Calculated properties

| compound | system | functional | remark | result |
|---|---|---|---|---|
| O dangling bond attached through one Ge back-bond near the GeO2/Ge(111) interface | z = 5.3 Å into amorphous GeO2, with z = 0 at interface 2 | HSE06 | one site in one model | total spin magnetization in charge state 0 1 Bohr magnetons; shortest bond length of the O atom, to Ge, charge state 0 1.773 Å; intrinsic atomic orbital (IAO) partial charge of O in charge state 0 -0.43 e; maximum on-site spin moment from Hirshfeld partitioning, on O, charge state 0 0.91 Bohr magnetons |
| O vacancy with 2 N in place of 2 O beside it near the interface of monoclinic HfO2(001) on amorphous SiO2 | at a depth of 0.2 Å in monoclinic HfO2 from interface 1 | HSE06 | one site in one model; the defect moves or rebonds away from this site | total spin magnetization in charge state 0 0.00 Bohr magnetons |
| N vacancy near the interface of Si3N4 on the polar faces of GaN | interface 2 between GaN (N face, (000-1)) and amorphous Si3N4, 1.8 Å into the Si3N4, 3 Si nearest neighbours | HSE06 | one site in one model | total spin magnetization in charge state +2 1 Bohr magnetons; smallest Si-Si interatomic distance across the vacant site (charge state +2) 4.34 Å; maximum on-site spin moment from Hirshfeld partitioning, on Si, charge state +2 0.61 Bohr magnetons |
| interstitial O near the SiO2/GaN interfaces on both polar faces | 0.8 Å into the amorphous SiO2 from interface 1, the Ga face, (0001), of GaN against SiO2, bonded to 2 Ga + 1 Si at charge +1, bonded to 1 Ga + 1 Si at charge -2 | HSE06 | one site in one model; the defect moves or rebonds away from this site | total spin magnetization in charge state -2 0.00 Bohr magnetons; shortest bond length of the O atom, to Si, charge state -2 1.619 Å; intrinsic atomic orbital (IAO) partial charge of O in charge state -2 -0.87 e |